| compound | case | theory | remark | nuclear quadrupole coupling constant C_Q of ¹⁷O [MHz] | EFG asymmetry parameter η |
|---|---|---|---|---|---|
| InGaZnO4 with an amorphous structure | O atom (bonded to 1 In, 1 Ga and 1 Zn; 2.81 Å from the defect) at an O vacancy (charge +2; the missing O was bonded to 1 Ga and 2 Zn; nearest metals Zn at 2.2 Å, Ga at 2.5 Å, Zn at 2.8 Å, Ga at 3.1 Å and Ga at 3.5 Å) | r2SCAN | such values missed their lab check; a learned potential made the glass | 2.74 | 0.31 |